Sr2RuH6 [Fm-3m] was studied in HSE06, where its bulk elastic modulus equals 53 GPa.